First-principles data

Hf3Au2 (space group No. 139); DFT-HSE06; bulk modulus: 132 GPa
AlAsSe3 (space group No. 12); rVV10; computed band gap: 0.60 eV
Lu2Si2O7 (space group P21/c); DFT-PBEsol; bulk modulus: 148 GPa
Ta2O5 (space group No. 12); DFT-r2SCAN (remark: doubtful: a label or description may not fit the structure that was computed); density: 5.985 g/cm³; shortest distance from Ta to its first shell of neighbours: 1.841 Å; longest distance from Ta to its first shell of neighbours: 2.089 Å; vs measured: Ta2O5 (orthorhombic): density 8.02 g/cm³ (theoretical density)
L12 Pt3Ag, -1.6% uniaxial deformation along [001]; DFT-HSE06; computed band gap: 0.00 eV
Na3Ba2CaP2Bi (space group No. 38); DFT-PBEsol; lowest optical phonon at the zone centre (negative if imaginary): 59.11 cm⁻¹
Li2ReBr4Cl2 (space group No. 2); BEEF-vdW (remark: not the ground state); formation energy: -1.12 eV/atom
Cs2PtI2Br2 (space group No. 25); DD-r2SCANH; computed band gap: 4.29 eV